Simulation summary

At the HSE06 hybrid DFT level, the (11-20) surface of NaLiCuF6 (P312) (7.5 Å film) shows a total magnetic moment per atom of 0.19 μB/atom.
At the DFT-LDA level, a thin (111)-oriented layer of CoPt₃ (with a thickness of about 11 Å) shows a total magnetic moment per atom of 0.67 μB/atom.
According to HSE06 hybrid DFT, the (110) surface of MgIrCoAl (F-43m) (8.4 Å thick layer) has a total magnetic moment per atom of 0.41 μB/atom.
According to DFT (PBEsol), the (001) surface of MgV₄S₈ (F-43m) (9.7 Å thick layer) has a total magnetic moment per atom of 0.44 μB/atom.
At the MS-B86bl level, Cu₂MoCl₆ (R-3) shows a total magnetic moment per atom of 0.22 μB/atom.
At the r2SCAN meta-GGA level, the (110) surface of Co₃Pt₅ (P4/mmm) (3.8 Å thick layer) shows a total magnetic moment per atom of 1.12 μB/atom.
At the DFT (PBEsol) level, a (100) film of EuZnSbF (about 8 Å thick, with Bi for the outermost Sb) shows a total magnetic moment per atom of 1.74 μB/atom.
According to PBEsol+SOC, the (10-10) surface of MnNi₃Ga₂ (P-3m1) (3.5 Å thick layer) has a total magnetic moment per atom of 0.73 μB/atom.
At the DFT (PBEsol) level, the (110) surface of Mn3Co (Fm-3m) (7.9 Å film) (remark: doubtful) shows a total magnetic moment per atom of 1.19 μB/atom.
At the r2SCAN meta-GGA level, CoPtO₃ (Cmmm) shows a total magnetic moment per atom of 0.40 μB/atom.
According to r2SCAN meta-GGA, Co2TlSe2 (I4/mmm) (remark: doubtful: it relaxed to a cell whose proportions differ from the given one's by over 8%) has a total magnetic moment per atom of 0.96 μB/atom.
According to HSE06 hybrid DFT, a thin (10-10)-oriented layer of VAl₅ (approximately 13 Å in thickness, {11-20}-oriented in the parent hexagonal frame, indium in place of the outermost aluminum) has a total magnetic moment per atom of 0.34 μB/atom.
According to r2SCAN meta-GGA, the (101) surface of ScTiAg₄ (P4/mmm) (12.8 Å thick layer) has a total magnetic moment per atom of 0.24 μB/atom.
At the DFT (PBEsol) level, a thin (101)-oriented layer of Ti₄PtZn (roughly 9 Å in thickness, outermost Ti sites occupied by Mn) shows a total magnetic moment per atom of 0.62 μB/atom.
At the r2SCAN meta-GGA level, the (11-20) surface of Pd₂NiAu (R-3m) (5.5 Å thick layer) shows a total magnetic moment per atom of 0.37 μB/atom.
According to DFT (PBEsol), the (110) surface of CrRuIrGa (F-43m) (6.3 Å thick layer) (remark: not the ground state) has a total magnetic moment per atom of 0.45 μB/atom.
At the r2SCAN meta-GGA level, FeCu₂Co₂Pt₄ (Cm) shows a total magnetic moment per atom of 0.94 μB/atom.
At the HISS level, the (110) surface of Fe₂CoAl (F-43m) (9.9 Å thick layer) (remark: doubtful: the cells may be in different spin or electronic states, so their differences needn't come from the stated change) shows a total magnetic moment per atom of 1.80 μB/atom.
According to r2SCAN meta-GGA, Co₅In₂Ni (Cm) has a total magnetic moment per atom of 1.21 μB/atom.
According to MS-B86bl, CoPt₄Cu₅ (P-1) has a total magnetic moment per atom of 0.29 μB/atom.
At the DFT (PBEsol) level, a (001) film of Pd4Ni (about 9 Å thick ({100} on the underlying cubic axes)) shows a total magnetic moment per atom of 0.39 μB/atom.
At the AM05 level, the (110) surface of HfV2O6 (C2/m) (12.9 Å film) shows a total magnetic moment per atom of 0.22 μB/atom.
According to HSE06 hybrid DFT, the (110) surface of Fe₄NiAl₅ (P4/mmm) (4.0 Å thick layer) has a total magnetic moment per atom of 1.12 μB/atom.
At the r2SCAN+rVV10 level, the (100) surface of Rh₄Ni₅ (I4/mmm) (15.5 Å thick layer) shows a total magnetic moment per atom of 0.93 μB/atom.
According to HSE06 hybrid DFT, the (010) surface of sodium nickelate (Pmmn) (6.8 Å thick layer) (remark: doubtful: the run may have ended in a false, metastable or unconverged electronic or spin state) has a total magnetic moment per atom of 0.08 μB/atom.
At the HISS level, CrTe₂I (C2/m) shows a total magnetic moment per atom of 0.75 μB/atom.
At the r2SCAN meta-GGA level, the (0001) surface of NpCl3 (P63/m) (10.5 Å film) shows a total magnetic moment per atom of 1.00 μB/atom.
At the r2SCAN+rVV10 level, the (010) surface of double perovskite Sc₂MnNiO₆ (5.3 Å thick layer) (remark: not the ground state) shows a total magnetic moment per atom of 0.50 μB/atom.
At the r2SCAN meta-GGA level, the (010) surface of LiNd₂O₃H (Immm) (5.5 Å thick layer) shows a total magnetic moment per atom of 0.86 μB/atom.
At the HSEsol level, an ultrathin sheet of VSn₃S₃Se₅ (Pm) (1 monolayer) shows a total magnetic moment per atom of 0.08 μB/atom.
According to HSE06+D3(BJ), an ultrathin sheet of Hf₂ZrV₂Se₁₀ (C2/m) (1 monolayer) has a total magnetic moment per atom of 0.17 μB/atom.
At the HSE06 hybrid DFT level, the (110) surface of Hf₅Co₄Zn (P4/mmm) (8.9 Å thick layer) shows a total magnetic moment per atom of 0.22 μB/atom.